Computed values

- YFeAl11 (C2/m, no. 12): r2SCAN d(log moment)/d(log volume) 3.56, inverse volume compressibility 89.2 GPa
- Mo4CrSi3 (I4/mcm, no. 140): r2SCAN d(log moment)/d(log volume) 2.59, inverse volume compressibility 231 GPa
- CuCoMn4S8 (F-43m, no. 216): r2SCAN d(log moment)/d(log volume) 0.77, inverse volume compressibility 80.8 GPa
- YFe2B2 (I4/mmm, no. 139): r2SCAN d(log moment)/d(log volume) 0.11, inverse volume compressibility 132 GPa
- Fe4Ni3Si (Immm): r2SCAN d(log moment)/d(log volume) 0.62, inverse volume compressibility 185 GPa
- Mo2Cr3Fe (R-3m): r2SCAN d(log moment)/d(log volume) 2.19, inverse volume compressibility 247 GPa
- Sr2NiPtO6 (P21/c): r2SCAN+U d(log moment)/d(log volume) 0.01, inverse volume compressibility 145 GPa
- FeCoRuGe (F-43m, no. 216): r2SCAN d(log moment)/d(log volume) 0.22, inverse volume compressibility 223 GPa
- Ti2VAl (Fm-3m): r2SCAN d(log moment)/d(log volume) 1.77, inverse volume compressibility 120 GPa
- La3Zn2In (P4/mmm, no. 123): r2SCAN d(log moment)/d(log volume) 2.67, inverse volume compressibility 48.8 GPa
- Zr2CrB6 (P6/mmm, no. 191): r2SCAN d(log moment)/d(log volume) 1.40, inverse volume compressibility 229 GPa
- NbFe4Ru (F-43m, no. 216): r2SCAN d(log moment)/d(log volume) 1.02, inverse volume compressibility 187 GPa
- Y3Zn2Al3 (Cmcm, no. 63): r2SCAN d(log moment)/d(log volume) 0.21, inverse volume compressibility 74.0 GPa
- Y2Sc5 (C2/m, no. 12): r2SCAN d(log moment)/d(log volume) 0.57, inverse volume compressibility 47.9 GPa
- KCo2S2 (I4/mmm): r2SCAN d(log moment)/d(log volume) 0.02, inverse volume compressibility 50.9 GPa
- LaY2Co4Ga2 (C2/m, no. 12): r2SCAN d(log moment)/d(log volume) 1.35, inverse volume compressibility 82.1 GPa
- LaTaSi (P4/nmm): r2SCAN d(log moment)/d(log volume) 1.07, inverse volume compressibility 69.5 GPa
- ZrTiZnGa (I-4m2): r2SCAN d(log moment)/d(log volume) 2.03, inverse volume compressibility 113 GPa
- Ru2PdPt8 (C2/m): r2SCAN d(log moment)/d(log volume) 10.3, inverse volume compressibility 261 GPa
- InTa4Te8 (F-43m): r2SCAN+rVV10 d(log moment)/d(log volume) 4.85, inverse volume compressibility 65.9 GPa
- NiCu (P-6m2, no. 187): r2SCAN d(log moment)/d(log volume) 2.66, inverse volume compressibility 191 GPa
- Y5PdTe4 (I4/m, no. 87): r2SCAN+rVV10 d(log moment)/d(log volume) 4.56, inverse volume compressibility 61.0 GPa
- Sc2NiGe2 (C2/m, no. 12): r2SCAN d(log moment)/d(log volume) 0.27, inverse volume compressibility 114 GPa
- Sc3TiAl8 (R3m, no. 160): r2SCAN d(log moment)/d(log volume) 17.5, inverse volume compressibility 98.3 GPa
- Ba3As (R-3m, no. 166): r2SCAN+rVV10 d(log moment)/d(log volume) -0.03, inverse volume compressibility 11.8 GPa
- TaMn2Pt3 (P4/mmm, no. 123): r2SCAN d(log moment)/d(log volume) 0.49, inverse volume compressibility 199 GPa
- Zr2Cr4Si5 (Ibam): r2SCAN d(log moment)/d(log volume) 4.02, inverse volume compressibility 124 GPa
- ScFe6Ga6 (Immm, no. 71): r2SCAN d(log moment)/d(log volume) 1.15, inverse volume compressibility 126 GPa
- Nb3V8Au (P3m1, no. 156): r2SCAN d(log moment)/d(log volume) 9.98, inverse volume compressibility 179 GPa
- Ta4Nb3V (P4/mmm, no. 123): r2SCAN d(log moment)/d(log volume) 3.75, inverse volume compressibility 181 GPa
- BiTiS3 (Pnma, no. 62): r2SCAN+rVV10 d(log moment)/d(log volume) 0.43, inverse volume compressibility 44.5 GPa
- MnPd12Cu6 (R-3): r2SCAN d(log moment)/d(log volume) 0.23, inverse volume compressibility 171 GPa